| Formula | Symmetry | Theory | Remark | Result |
|---|---|---|---|---|
| Y<sub>3</sub>ScB<sub>8</sub> (yttrium scandium boride) | P6/mmm | PBEsol | - | calculated band gap 0.00 eV |
| W3MoTe4Se4 | Pm | optB86b-vdW | doubtful: it includes the strain energy of another functional's geometry | energy relative to the composition-weighted average of W<sub>3</sub>MoTe<sub>8</sub> and W<sub>3</sub>MoSe<sub>8</sub> in their Pm forms -8.464 meV atom⁻¹ |